Task: estimate the r2SCAN meta-GGA result for Mg2RhIn (space group P4/mmm).
Answer: wavelength of the reflectance dip 400 nm and minimum reflectance of the dip 53 %

Task: estimate the r2SCAN meta-GGA result for AlZn₂Sc (space group Amm2).
Answer: average Bader volume per Sc atom 11.5 Å3, average Bader volume per Zn atom 18.5 Å3 and average Bader volume per Al atom 17.2 Å3